First-principles data

We ran revPBE on VSi (010) in Amm2 (10.5 Å thick layer) (remark: doubtful: it includes the strain energy of another functional's geometry) and found that its surface energy per unit area is 2.0 J/m².

When La$_{2}$OS$_{2}$ in P2$_{1}$/c is calculated with r2SCAN+rVV10, the calculated electronic band gap is 2.7 eV.

When the neutral $\mathrm{Zr_{i}}$ defect in HfZrO$_{4}$ (HZO) in P$\bar{4}$m2 (supercell size: 24 atoms, reference: pure elements) is calculated with DFT (PBE), the E$_{f}$ is 3.7 eV.

We ran PBEsol+D3(BJ) on the $\mathrm{N_{O}}$ defect in wurtzite magnesia in P6$_{3}$mc (x_N = 4.17%) and found that its net spin magnetic moment per cell is 0.998 μ_B and its max. atomic spin moment m$_{s}$ is 0.498 μ_B.

We ran r2SCAN meta-GGA on Pd$_{3}$Li (111) in Pm$\bar{3}$m (4.5 Å thick layer) and found that its DOS within ~0.2 eV of E$_{F}$ is 1.019 states/eV per atom.

When the neutral $\mathrm{N_{i}}$ defect in Nb$_{2}$CrB$_{2}$ in P4/mbm (supercell size: 30 atoms) is calculated with DFT (PBE), the DOS within ~0.4 eV of E$_{F}$ is 0.439 states/eV per atom.

When the neutral $\mathrm{V_{S}}$ defect (site 1 of 4) in WMo$_{3}$S$_{8}$ in Pmm2 (supercell size: 24 atoms) is calculated with PBE+D3(BJ), the average outward movement of the atoms coordinating the defect site is -0.026 Å and the maximum displacement of a host atom from its unrelaxed position is 0.039 Å.

When Ga substituting for Ge in PtPdGeSi in Pmn21 (12.5% Ga) is calculated with r2SCAN meta-GGA, the DOS within ~0.4 eV of E$_{F}$ is 0.255 states/eV per atom.

We ran PET-OMAD-S (machine-learned potential) on CuGaSeTe in Cc and found that its shear modulus (VRH average) is 24.50 GPa, its E$_{Hill}$ is 64.55 GPa, its Poisson's ratio (Hill) is 0.318, its polycrystalline P-wave velocity is 3.954 km s⁻¹, its shear sound speed (polycrystalline) is 2.044 km s⁻¹ and its elastic Debye temperature θ$_{D}$ is 236.0 K.

When the $\mathrm{In_{Zn}}$ defect (site 1 of 3) in CdZn$_{5}$O$_{6}$ in Pmm2 (site fraction 1/10) is calculated with DFT (PBE), the energy of substitution is 0.4 eV.

When the neutral $\mathrm{Sb_{As}}$ defect in Al$_{2}$AsSb in P$\bar{4}$m2 (supercell size: 32 atoms, reference: pure elements) is calculated with DFT (PBEsol), the E$_{f}$ is 0.6 eV.

When the neutral $\mathrm{V_{Ga}}$ defect (next to 1 As and 3 Sb) in Ga$_{3}$AsSb$_{2}$ in Cm (supercell size: 30 atoms, reference: pure elements) is calculated with WC (remark: doubtful: it includes the strain energy of another functional's geometry), the E$_{f}$ is 2.5 eV.

We ran DFT (PBEsol) on the neutral $\mathrm{V_{N}}$ defect (next to 5 Ta and 1 Ti) in TiTa$_{2}$N$_{3}$ in I4/mmm (supercell size: 30 atoms) and found that its average outward movement of the atoms coordinating the defect site is -0.121 Å and its maximum displacement of a host atom from its unrelaxed position is 0.174 Å.

We ran PET-OMat-S (machine-learned potential) on Sn$_{3}$PbSe$_{2}$S$_{2}$ in P4/mmm and found that its atomic volume is 27 Å³/atom.

When a neutral Hf-on-Sn antisite in Hf2SnSiO8 in I-4m2 (48-atom cell) is calculated with r2SCAN meta-GGA, the average outward movement of the atoms coordinating the defect site is 0.003 Å and the maximum displacement of a host atom from its unrelaxed position is 0.055 Å.

We ran DFT (PBE) on face-centered cubic cobalt (001) (14.1 Å thick layer) and found that its DOS within ~0.2 eV of E$_{F}$ is 1.186 states/eV per atom, its spin polarization near the Fermi level is -75.20 % and its max. atomic spin moment m$_{s}$ is 1.847 μ_B.